Simulation summary

DD-r2SCAN predicts that a pair made of a Ca-on-Hf substitution and a Cu interstitial (Ca_{Hf}–Cu_{i}) in baddeleyite-type hafnium(IV) oxide (minimum-energy configuration at every charge state) (remark: not checked against measurements) has a lowest principal value of the elastic dipole (positive if it expands the crystal) (charge -1, Fermi level at the valence band top) of 13.2 eV, a middle principal value of the elastic dipole (positive if it expands the crystal) (charge -1, Fermi level at the valence band top) of 19.4 eV and a highest principal value of the elastic dipole (positive if it expands the crystal) (charge -1, Fermi level at the valence band top) of 21.9 eV. DFT-HSE06 gives a Cr interstitial (Cr_{i}) in 4H-carborundum (minimum-energy geometry along the jump path) (remark: the supercell may bias an open shell's anisotropy; not checked against measurements) a lowest principal value of the elastic dipole (positive if it expands the crystal) (charge +1, Fermi level at the valence band top) of 3.7 eV, a middle principal value of the elastic dipole (positive if it expands the crystal) (charge +1, Fermi level at the valence band top) of 15.1 eV and a highest principal value of the elastic dipole (positive if it expands the crystal) (charge +1, Fermi level at the valence band top) of 15.1 eV.